Calculated properties

Compound & Symmetry & Case & Theory & Remark & Substitution energy [eV] \\
\hline
PbSi5Ge6 & P3m1 & Bi at the Ge position (site 2 of 6), 1 in 18 & SG4 & doubtful: it includes the strain energy of another functional's geometry & 0.97 \\
AlTi3C & R-3m & Sn at the Al position, 1 in 7 & PET-MAD-S 1.6 (machine-learned potential) & - & -0.34 \\
MgHfPt2Bi2 & Fdd2 & Zr substituting for Hf, 1 in 4 & SOGGA & doubtful: it includes the strain energy of another functional's geometry & -0.21 \\
BeSnPAs & I212121 & Ge substituting for Sn, 1 in 8 & r2SCAN+D3(BJ)-ATM & - & 0.12 \\
Ga4InN5 & Imm2 & C at the N position (next to 2 Ga and 2 In), 1 in 15 & MACE-MPA-0 (machine-learned potential) & - & 2.27 \\
Al5W & P6322 & Pt at the Al position (site 3 of 3), 1 in 30 & PET-OMat-S (machine-learned potential) & - & -1.25 \\
Al2CuAgTa2 & Pm & Sc at the Ta position (next to 2 Ag, 7 Al, 3 Cu and 4 Ta), 1 in 12 & PBEsol & - & -0.13 \\
Ti7As2S2 & Imm2 & O at the S position, 1 in 6 & LDA & doubtful: it includes the strain energy of another functional's geometry & -0.23 \\
AlIn5Sb6 & P3m1 & As at the Sb position (site 4 of 6), 1 in 18 & N12 & doubtful: it includes the strain energy of another functional's geometry & -0.02 \\
Pt3Rb2S4 & Fmmm & Bi at the S position, 1 in 16 & PBEsol & - & 1.94 \\
SrMoO4 & P21/c & V substituting for Mo, 1 in 4 & HSE06 & - & 0.82 \\
fluorite-type PtSn2 & Fm-3m & W substituting for Sn, 1 in 16 & LDA & doubtful: it includes the strain energy of another functional's geometry & 2.36 \\